Within ωB97M-V/SMD//B3LYP-D4 with no outer waters, aqueous [Zr(C2F3O2)(OH)3(H2O)2] (distorted octahedral, singlet, ligand bound by 1 carboxyl O; ligand, in any protonation state: trifluoroacetate) is found to have a Zr–O(carboxyl) Wiberg bond index of 0.38, a WBI_min(Zr–OH) of 0.88, a largest Zr–hydroxide Wiberg bond order of 0.89, a lowest Zr–H2O bond order (Wiberg) of 0.28 and a greatest Zr–Ow Wiberg index among the water ligands of 0.32.
Within ωB97M-V/SMD//B3LYP-D4 with no outer waters, aqueous [Zr(C2O4)(OH)3(H2O)]⁻ (distorted octahedral, singlet, ligand bound by 2 carboxyl O; ligand, in any protonation state: oxalate) is found to have a Zr–O(carboxyl) Wiberg bond index of 0.41, a WBI_min(Zr–OH) of 0.84, a largest Zr–hydroxide Wiberg bond order of 0.85 and a Zr–OH2 Wiberg bond index of 0.26.